First-principles data

According to ωB97M-V/SMD//B3LYP-D4, the first intermediate in the aqueous cleavage of the In-O bond of In(OH)2(H2O)-OIn(OH)2(H2O) (a cluster model of In2O3) by NH2OH (by its O) (3 further explicit waters, etchant at 1 mol/L, a path on which the metal first binds the new group; at this point: with the bond whole and a new group other than water on the metal) has an In-N WBO (newly formed bond) of 0.30.

According to ωB97M-V/SMD//B3LYP-D4, the intermediate in the aqueous cleavage of the In-N bond of In(OH)2(H2O)-NHIn(OH)2(H2O) (a cluster model of InN) by H2O2 (keeping its O-O bond) (3 further explicit waters, etchant at 1 mol/L, a path on which the metal first binds the new group; at this point: with the bond whole and a new group other than water on the metal) has an In-N WBO (bond to leaving group) of 0.40.